First-principles data

LiBa3CeMgCd4As7 (R3m)
functional: DD-r2SCANH with spin-orbit coupling
theoretical energy band gap: 0.83 eV

β-GaAlO₃
functional: r²SCAN
conduction-band density of states effective mass: 0.35 mₑ
DOS effective mass md* for holes: 4.74 mₑ
closest approach in energy of the next band to the lowest conduction band in the vicinity of the CBM: 2.21 eV
effective electron mass mn* in the direction of lowest mass: 0.32 mₑ
electron effective mass in the heaviest direction: 0.38 mₑ
abs(Ec↑ − Ec↓): 0.00 eV

SnGeTe2 (R3m), temperature: 300
functional: Boltzmann equation in r2SCAN+rVV10
BTE-calculated mean phonon thermal conductivity κph at 300 K using the r²SCAN functional: 3.27 W m⁻¹ K⁻¹
300 K lattice thermal conductivity (LTC) in the lowest-κ direction from r2SCAN Boltzmann transport calculations: 0.61 W m⁻¹ K⁻¹
max/min LTC anisotropy at 300 K (DFT-r2SCAN + BTE): 7.51
mean relative phonon linewidth at 300 K (BTE, r2SCAN): 1.57 %
Wigner coherence term as a fraction of the total lattice thermal conductivity at 300 K (r2SCAN, Boltzmann transport): 1.50 %

Ti₁₂Ir₃Si (Fm3̄)
functional: PBEsol
rigidity modulus: 40 GPa
E-modulus: 112 GPa

BaZnSiO₄ (Pna2₁)
functional: r²SCAN
crystal density: 4.78 g cm⁻³
energy above the convex hull of competing phases: 11 meV atom⁻¹
cohesive energy: 5.58 eV atom⁻¹

Pt2Be2Tl (I4/mmm)
functional: r²SCAN
ΔHf: -0.22 eV atom⁻¹

Cs₂CdGeTe₄ (C2)
functional: r2SCAN+rVV10
magnetization M: 0.00 μ_B/atom

Na3Ti4O8 (R-3m)
functional: r²SCAN
remark: the magnetic order is undecided
magnetization M: 0.00 μ_B/atom

TlBiSe₂ (P6₃/mmc)
functional: r2SCAN+rVV10
magnetization M: 0.00 μ_B/atom

MoO₃ (P6₃/m), temperature: 300
functional: HSE06
lattice thermal conductivity along the most conductive direction at 300 K from the Boltzmann transport equation with HSE06: 8.13 W m⁻¹ K⁻¹
HSE06-BTE average κ_lat at 300 K with no isotope scattering: 3.78 W m⁻¹ K⁻¹
four-phonon scattering fraction for heat-carrying phonons at 300 K (BTE, HSE06): 16.0 %
phonon MFP at 50% of cumulative κL at 300 K from the HSE06 Boltzmann transport equation: 19.6 nm
aa component of the lattice thermal conductivity tensor at 300 K (phonon Boltzmann equation, DFT-HSE06): 1.53 W m⁻¹ K⁻¹
b-axis lattice thermal conductivity at 300 K (HSE06, phonon BTE): 1.53 W m⁻¹ K⁻¹

Ca₂Te₇O₁₆ (C2), temperature: 300
functional: HSE06
c-axis lattice thermal conductivity at 300 K from the Boltzmann transport equation with HSE06: 0.82 W m⁻¹ K⁻¹

Li5Ni4GaTi2O12 (C2)
functional: HSE06
theoretical Eg (direct): 4.24 eV

Cs₄Ba₃Bi(CO₃)₄SeF₃ (Pm)
functional: r2SCAN with spin-orbit coupling
r2SCAN spin splitting at the valence band maximum: 115 meV
linear spin-splitting coefficient at the valence band maximum (r2SCAN): 3.30 eV Å
relative weight of the Rashba component in the r2SCAN valence-band-edge spin texture: 49 %
r²SCAN VB-edge uniaxial spin fraction: 100 %
r2SCAN overall share of valence-band-edge spins along a single axis: 100 %

Cs₂NiSe₁₆ (P4₂/nbc)
functional: r2SCAN+rVV10
atomic volume: 29.1 Å³ per atom

antifluorite Mg₂Sn (Fm3̄m)
functional: HSE06
remark: without spin-orbit coupling
theoretical energy band gap: 0.21 eV
observed: band gap = 0.33 eV (0 K, indirect)

KHfSb (P4/nmm)
functional: r²SCAN
atomic volume: 31.3 Å³ per atom